At the r2SCAN-L level, Cl₆Cs₂GaLi (P3̄m1) shows a formation energy per atom of -1.9 eV/atom.
According to r2SCAN+D3(BJ), GaIn₃SSeTe₂ (Cm) has a formation energy per atom of -0.5 eV/atom.
At the r2SCAN level, NbPt2Cu (Pmmm) shows a formation energy per atom of -0.5 eV/atom.
According to PBEsol, KNO₂ (potassium nitrite) (Cm) has a formation energy per atom of -1.0 eV/atom. Measurements on it find a formation enthalpy of -370.2 kJ/mol, or -0.9592 eV/atom (monoclinic, 298 K).
At the MS-B86bl level, HfGe (Cmcm) shows a formation energy per atom of -0.7 eV/atom.
At the rev-vdW-DF2 level, In₂Sr₃Zn (P4/mmm) (remark: doubtful: it includes the strain energy of another functional's geometry) shows a formation energy per atom of -0.4 eV/atom.
At the LDA level, MgBePb2As4 (I-4) shows a formation energy per atom of -0.1 eV/atom.
At the LDA level, Ca₃Cu₂ (P3̄m1) shows a formation energy per atom of 0.0 eV/atom.
According to rSCAN, AlAsIn₂Sb₂ (I4̄m2) has a formation energy per atom of -0.3 eV/atom.
At the HSE06 level, C₄HfNbV₂ (Cmmm) (remark: doubtful: it includes the strain energy of another functional's geometry) shows a formation energy per atom of -0.6 eV/atom.
According to r2SCAN, CdHgZnSe3 (Imm2) has a formation energy per atom of -0.6 eV/atom.
At the r2SCAN level, AlAsGa₃N₃ (Pm) shows a formation energy per atom of -0.5 eV/atom.